| Compound | Symmetry | System | Method | E_vac − EF [eV] | experiment |
|---|---|---|---|---|---|
| CaGaP (110) surface | P4/nmm | - | DFT-r2SCAN | 4.19 | - |
| CuSbTe (100) surface | C2/m | - | optB86b-vdW | 4.10 | - |
| Fe7Al3 (010) surface | C2/m | - | DFT-r2SCAN | 4.59 | - |
| Mg7Tl5 (100) surface | Cmmm | - | r²SCAN+rVV10 | 3.80 | - |
| L21 ScCo2Ge (110) surface | - | - | DFT-r2SCAN | 3.90 | - |
| Sc6S5 | C2/m | (131) surface | DFT-r2SCAN | 2.81 | - |
| Ti4TaAl3 (210) surface | I4/mcm | - | DFT-r2SCAN | 4.19 | - |
| Ca3IrZn2 | Pnma | (101) surface | DFT-PBEsol | 2.69 | - |
| TiTaRe2 (210) surface | Fm-3m | - | DFT-r2SCAN | 4.22 | - |
| ZrPdSn | F-43m | (100) surface | r²SCAN+rVV10 | 3.81 | - |
| KCu4S4 (11-20) surface | P-3m1 | - | DFT-r2SCAN | 4.30 | - |
| MgPt5P (113) surface | P4/mmm | - | DFT-r2SCAN | 5.14 | - |
| Fe2Co13 (110) surface | C2/m | - | DFT-r2SCAN | 4.56 | - |
| Sc2RuRh (111) surface | Fm-3m | - | r²SCAN+rVV10 | 3.80 | - |
| AuCu3-type ScPd3 (221) surface | - | - | DFT-r2SCAN | 4.21 | - |
| NbV3C2 (013) surface | Imma | - | DFT-r2SCAN | 4.28 | - |
| Pd13B2 | P-1 | (-212) surface | DFT-r2SCAN | 5.05 | - |
| D022 TaPd3 | I4/mmm | (001) surface | DFT (LDA) | 4.67 | - |
| Ca2Rh3Zn (0001) surface | R-3m | - | DFT-r2SCAN | 2.81 | - |
| iron monoboride (111) surface | Cmcm | - | DFT-r2SCAN | 5.03 | FeB (Pnma): work function = 3.6 eV |
| Ti2Mn4Al3 (001) surface | I4/mmm | - | DFT-r2SCAN | 3.67 | - |
| Zr3SnN (110) surface | Pm-3m | - | DFT-r2SCAN | 3.18 | - |
| NdGaTe2 (131) surface | Cmcm | - | r²SCAN+rVV10 | 3.47 | - |
| Heusler Ni2TiIn (110) surface | - | nonmagnetic calculation | DFT-r2SCAN | 4.40 | - |
| Pt7SnSi2 (116) surface | I4/mmm | - | DFT-r2SCAN | 5.18 | - |
| Ni8Ir2Ge | C2/m | (112) surface | DFT-r2SCAN | 5.10 | - |
| CaGdMg2 (331) surface | Fm-3m | - | r²SCAN+rVV10 | 3.23 | - |
| Sc2ZrAg (102) surface | P4/mmm | - | DFT-r2SCAN | 3.83 | - |
| BaAg2Al3 (11-20) surface | P6/mmm | - | DFT-r2SCAN | 3.63 | - |
| Ta5W2 | R-3m | (11-20) surface | r²SCAN+rVV10 | 4.97 | - |
| NaPt2Zn4 (100) surface | P42/mnm | - | DFT-r2SCAN | 3.27 | - |
| Ba2PtZn | P63/mmc | (0001) surface | r²SCAN+rVV10 | 2.53 | - |